Calculated properties

Within DFT (PBEsol), NiHf₂Si₂ [P4/mbm] is found to have a frequency of the lowest Γ-point optical mode (negative values denote imaginary frequencies) of 71.39 cm-1.
NbCaO₄ [P1̄] was studied in DFT (PBEsol), where its frequency of the lowest Γ-point optical mode (negative values denote imaginary frequencies) equals 121.5 cm-1, its mean electronic dielectric constant ε∞ equals 4.074 and its directionally averaged long-wavelength refractive index equals 2.018.
Within DFT (PBEsol), CuPd₃ [Pm3̄m] is found to have a frequency of the lowest Γ-point optical mode (negative values denote imaginary frequencies) of 155.2 cm-1.
Au₈Pt [I4/mmm] was studied in DFT (PBEsol), where its frequency of the lowest Γ-point optical mode (negative values denote imaginary frequencies) equals 73.46 cm-1.
LaGa2Si2 [P-3m1] was studied in DFT (PBEsol), where its frequency of the lowest Γ-point optical mode (negative values denote imaginary frequencies) equals 82.94 cm-1.
Within PET-MAD-S 1.6 (machine-learned potential), Cu₄Pd₅W [P4/mmm] is found to have a frequency of the lowest Γ-point optical mode (negative values denote imaginary frequencies) of 50.33 cm-1.
Within DFT (PBEsol), Mo₄W₂Ta [Cm] is found to have a frequency of the lowest Γ-point optical mode (negative values denote imaginary frequencies) of 112.4 cm-1.
Zr₈Si [I4/mmm] was studied in PET-OMat-S (machine-learned potential), where its frequency of the lowest Γ-point optical mode (negative values denote imaginary frequencies) equals 78.83 cm-1.
Within MACE-MPA-0 (machine-learned potential), TiNb2Ga4 [I4/mmm] is found to have a frequency of the lowest Γ-point optical mode (negative values denote imaginary frequencies) of -94.39 cm-1.
Within PET-OMat-S (machine-learned potential), Rh2CuAl3 [P4/mmm] is found to have a frequency of the lowest Γ-point optical mode (negative values denote imaginary frequencies) of 104.2 cm-1.
AgNiCo₂ [I4/mmm] was studied in PET-OMat-S (machine-learned potential), where its frequency of the lowest Γ-point optical mode (negative values denote imaginary frequencies) equals 126.1 cm-1.
CaAs₂ [P2₁/m] was studied in SevenNet-0 (machine-learned potential) (remark: doubtful: it relaxed to a cell whose proportions differ from the given one's by over 8%), where its frequency of the lowest Γ-point optical mode (negative values denote imaginary frequencies) equals 52.51 cm-1.
Al₂In₃Ti₃ [P6̄2m] was studied in DFT (PBEsol), where its frequency of the lowest Γ-point optical mode (negative values denote imaginary frequencies) equals 77.10 cm-1.
Within PET-OMat-S (machine-learned potential), PtIrTe₆ [R3̄] is found to have a frequency of the lowest Γ-point optical mode (negative values denote imaginary frequencies) of 63.84 cm-1.
Within DFT (PBEsol), In₄Ag [I4/mmm] is found to have a frequency of the lowest Γ-point optical mode (negative values denote imaginary frequencies) of 18.42 cm-1.
Within PET-OMat-S (machine-learned potential), Ni₂ScLaSi₂ [P3̄m1] is found to have a frequency of the lowest Γ-point optical mode (negative values denote imaginary frequencies) of 96.84 cm-1.
Ag3GeS4 [Pmn21] was studied in DFT (PBEsol), where its frequency of the lowest Γ-point optical mode (negative values denote imaginary frequencies) equals 38.13 cm-1.
Al₃AuRu₂ [P4/mmm] was studied in DFT (PBEsol), where its frequency of the lowest Γ-point optical mode (negative values denote imaginary frequencies) equals 78.65 cm-1.
AgMg₃Ca₂ [P6₃/mmc] was studied in DFT (PBEsol), where its frequency of the lowest Γ-point optical mode (negative values denote imaginary frequencies) equals 57.64 cm-1.
MnTlLi₂Br₆ [P1̄] was studied in DFT (PBEsol), where its frequency of the lowest Γ-point optical mode (negative values denote imaginary frequencies) equals 31.94 cm-1.
Within DFT (PBEsol), Ni₃Pt₄Fe [I4/mmm] is found to have a frequency of the lowest Γ-point optical mode (negative values denote imaginary frequencies) of 84.41 cm-1.
Co₅Ta [Cmmm] was studied in EAM (force field), where its frequency of the lowest Γ-point optical mode (negative values denote imaginary frequencies) equals 135.3 cm-1.
ZrKTe₂ [R3m] was studied in MACE-MPA-0 (machine-learned potential), where its frequency of the lowest Γ-point optical mode (negative values denote imaginary frequencies) equals 88.98 cm-1.
Within PET-OMAD-S (machine-learned potential), BaPdZnAl [R3m] is found to have a frequency of the lowest Γ-point optical mode (negative values denote imaginary frequencies) of 66.22 cm-1.